DFT results

clean (100) surface of TiN, reaction Ru(EtCp)2 → C14H17Ru* + H* (by C-H scission, on the surface's metal atoms; Ru(EtCp)2 = bis(ethylcyclopentadienyl)ruthenium) at a full inhibitor layer of dichlorodimethylsilane (bound by SiMe2Cl2 → SiC2H6Cl* + Cl*; 1.7 per nm²), less one molecule per cell,, 1.78 nm² periodic slab model by rev-vdW-DF2//r2SCAN+rVV10 (remark: not checked against measurements; from a constrained structure, not a true saddle; its electronic state is in doubt; other bonds change too) → transition-state energy relative to the separated reactants -0.01 eV, activation barrier from the adsorbed state 1.19 eV, inhibitor-induced shift in transition-state energy (inhibited minus uninhibited surface, each at its best site) -0.49 eV
clean Mo(110) surface, reaction Hf(NMe2)4 → C8H23HfN4* + H* (by C-H scission; Hf(NMe2)4 = tetrakis(dimethylamido)hafnium) at a full inhibitor layer of aniline (bound by aniline → C6H6N* + ½ H2; 2.6 per nm²), less one molecule per cell,, 1.54 nm² periodic slab model by r2SCAN+rVV10 (remark: not checked against measurements) → transition-state energy relative to the separated reactants -0.64 eV, activation barrier from the adsorbed state 0.47 eV, inhibitor-induced shift in transition-state energy (inhibited minus uninhibited surface, each at its best site) 2.60 eV, reaction energy from the separated reactants to the adsorbed products -1.80 eV
methylated amorphous SiO₂ as a model for SiOCH, with 2.8 Si–CH₃ nm⁻² and 1.4 OH nm⁻², reaction [C4H9O3P]H* + Hf(NMe2)4 → [C4H9O3P]Hf(NMe2)3* + HNMe2 (Hf(NMe2)4 = tetrakis(dimethylamido)hafnium) at a full inhibitor layer of butylphosphonic acid (bound by BuPO3H2 + OH* → PC4H10O3* + H2O; 0.7 per nm²), 1.45 nm² periodic slab model by optB88-vdW//r2SCAN+rVV10 (remark: not checked against measurements; from a constrained structure, not a true saddle; one patch of a glass that a learned potential made; the slab may have a lower form) → transition-state energy relative to the separated reactants -1.27 eV
clean W(110) surface, reaction MoO2(acac)2 → MoO2(acac)* + acac* (MoO2(acac)2 = bis(acetylacetonato)dioxomolybdenum), 1.48 nm² periodic slab model by r2SCAN+rVV10 (remark: this method missed its lab check on barriers; a higher saddle may lie on the way; other bonds change too) → transition-state energy relative to the separated reactants -5.49 eV
amorphous Si₃N₄ with 4.3×10¹⁴ cm⁻² NH₂ and 4.3×10¹⁴ cm⁻² NH, reaction N-H* + Ru(dmpd)2 → N-Ru(dmpd)* + Hdmpd (Ru(dmpd)2 = bis(2,4-dimethylpentadienyl)ruthenium) at a full inhibitor layer of acetic acid (bound by AcOH + NH2* → C2H3O2* + NH3; 4.3 per nm²), 1.16 nm² periodic slab model by r2SCAN+rVV10 (remark: not checked against measurements; a higher saddle may lie on the way; a spectator ligand has slipped on or left its metal; its edge-sharing tetrahedra may be unusually reactive; one patch of a glass that a learned potential made; the slab has a lower form) → transition-state energy relative to the separated reactants 2.65 eV, activation barrier from the adsorbed state 3.47 eV, inhibitor-induced shift in transition-state energy (inhibited minus uninhibited surface, each at its best site) 2.37 eV
clean Cu(111) surface, reaction Hf(NEtMe)4 → C12H31HfN4* + H* (by C-H scission; Hf(NEtMe)4 = tetrakis(ethylmethylamido)hafnium) at a full inhibitor layer of 3-hexyne (bound by hexyne → C6H9* + ½ H2; 2.7 per nm²), less one molecule per cell,, 1.48 nm² periodic slab model by r2SCAN+rVV10 (remark: not checked against measurements; the inhibitors move aside, over an unknown barrier) → transition-state energy relative to the separated reactants 0.15 eV, activation barrier from the adsorbed state 1.23 eV, inhibitor-induced shift in transition-state energy (inhibited minus uninhibited surface, each at its best site) 1.47 eV
bare Ru(0001), reaction Ru(EtCp)2 → C14H17Ru* + H* (by C-H scission; Ru(EtCp)2 = bis(ethylcyclopentadienyl)ruthenium) at a full inhibitor layer of isopropanol (bound by iPrOH → C3H7O* + ½ H2; 3.8 per nm²), less one molecule per cell,, 1.57 nm² cell by optB88-vdW//r2SCAN+rVV10 (remark: not checked against measurements; a lower path may exist; the inhibitors move aside, over an unknown barrier; the top may be a constrained point on the way into the layer) → transition-state energy relative to the separated reactants 0.83 eV, activation barrier from the adsorbed state 1.57 eV, inhibitor-induced shift in transition-state energy (inhibited minus uninhibited surface, each at its best site) 2.51 eV
a-HfO₂ (6.7 OH/nm²), reaction O-H* + HfCp(NMe2)3 → O-Hf(C5H5)(NMe2)2* + HNMe2 (HfCp(NMe2)3 = (cyclopentadienyl)tris(dimethylamido)hafnium) at a full inhibitor layer of (dimethylamino)trimethylsilane (bound by SiMe3(NMe2) + H* → SiC3H9* + C2H7N; 2.5 per nm²), 1.19 nm² periodic slab model by ωB97M-V//r2SCAN+rVV10 (remark: not checked against measurements; a surface atom is drawn up, over an unknown barrier; an unconfirmed saddle; one patch of a glass that a learned potential made) → transition-state energy relative to the separated reactants 1.06 eV, activation barrier from the adsorbed state 2.08 eV, inhibitor-induced shift in transition-state energy (inhibited minus uninhibited surface, each at its best site) 2.87 eV
a-Ta₂O₅ (4.7 OH/nm²), reaction O-H* + HfCl4 → O-HfCl3* + HCl at a full inhibitor layer of trimethoxy(propyl)silane (bound by Si(nPr)(OMe)3 + H* → SiC5H13O2* + CH4O; 1.6 per nm²), 1.27 nm² periodic slab model by HSE06-D3(BJ)//r2SCAN+rVV10 (remark: not checked against measurements; one patch of a glass that a learned potential made; the slab has a lower form) → transition-state energy relative to the separated reactants -0.85 eV, activation barrier from the adsorbed state 0.78 eV, inhibitor-induced shift in transition-state energy (inhibited minus uninhibited surface, each at its best site) 0.71 eV, reaction energy from the separated reactants to the adsorbed products -1.24 eV, overall energy change of reaction from isolated reactants to isolated products -0.85 eV
a-Al₂O₃ (7.2 OH/nm²), reaction O-H* + MoF6 → O-MoF5* + HF at a full inhibitor layer of acetic acid (bound by AcOH + OH* → C2H3O2* + H2O; 5.4 per nm²), less one molecule per cell,, 1.11 nm² periodic slab model by optB88-vdW//r2SCAN+rVV10 (remark: not checked against measurements; one patch of a glass that a learned potential made; the reference layer relaxed to a lower form; the slab has a lower form) → transition-state energy relative to the separated reactants 1.10 eV, activation barrier from the adsorbed state 1.74 eV, inhibitor-induced shift in transition-state energy (inhibited minus uninhibited surface, each at its best site) 2.03 eV, reaction energy from the separated reactants to the adsorbed products -0.29 eV, overall energy change of reaction from isolated reactants to isolated products 0.16 eV
a-SiC:H with 42 at.% H (modeled as Si₄₀C₄₄H₆₀), reaction Si-CH3 + HCl → Si-Cl + CH4 of one molecule with one Si-CH3 bond, for cleavage of one typical Si–C bond of length 1.89 Å, Si center bound to 4 C, departing C bound to 3 H and 1 Si, angles at C of 111°, 111° and 112° to the bond by r2SCAN on r2SCAN+rVV10 geometries (remark: barely checked against measurements; the glass is a bond-switching model; probably about 0.2 eV too low, to judge by coupled cluster on molecules) → TS energy (relative to the isolated molecule and bare glass) 1.73 eV, activation barrier ΔE‡ referenced to the molecule's most stable precursor state at the bond 0.73 eV
hydroxylated m-ZrO₂(1̄11) surface (4.5 bridging OH/nm²), reaction O-H* + HfCp2Me2 → O-Hf(C5H5)Me2* + CpH (HfCp2Me2 = bis(cyclopentadienyl)dimethylhafnium), 1.33 nm² periodic slab model by rev-vdW-DF2//r2SCAN+rVV10 (remark: r2SCAN+rVV10 missed its lab check on barriers; a lower path may exist) → transition-state energy relative to the separated reactants -0.04 eV
a-SiCN:H with 39 at.% H (modeled as Si₃₆N₂₂C₂₈H₅₄), reaction Si-H + H2 → Si-H + H2 of one molecule with one Si-H bond, min. found across such bonds by r2SCAN on r2SCAN+rVV10 geometries (remark: barely checked against measurements; the glass is a bond-switching model; probably about 0.2 eV too low, to judge by coupled cluster on molecules) → TS energy (relative to the isolated molecule and bare glass) 1.90 eV
SiBCN (amorphous, 8 at% H, model formula Si₂₈B₂₄N₅₄C₈H₁₀), reaction B-N + H2O → B-OH + H-N of one molecule with one B-N bond, at one 1.45 Å bond chosen for a low-lying TS, where the attacked B has 3 N neighbors and the leaving N has 1 H and 2 B, at 104° and 118° to the bond by r2SCAN on r2SCAN+rVV10 geometries (remark: barely checked against measurements; the glass is a bond-switching model; this glass's gap and easiest reactions may be those of defects; probably about 0.2 eV too low, to judge by coupled cluster on molecules; the attacked bond doesn't fully break) → TS energy (relative to the isolated molecule and bare glass) -0.05 eV
F-doped silicon oxide (SiOF) with 7 at.% F (amorphous Si₃₆F₈O₆₈ model), reaction Si-F + HF → Si-F + HF of one molecule with one Si-F bond, attack at a single representative 1.58 Å bond, on a four-coordinate Si with F at 1.58 Å and O at 1.60, 1.60 and 1.61 Å, departing F bound to 1 Si by PBE0-D3(BJ) on r2SCAN+rVV10 geometries (remark: barely checked against measurements; the glass is a bond-switching model; probably about 0.2 eV too low, to judge by coupled cluster on molecules) → TS energy (relative to the isolated molecule and bare glass) 1.32 eV, activation barrier ΔE‡ referenced to the molecule's most stable precursor state at the bond 1.58 eV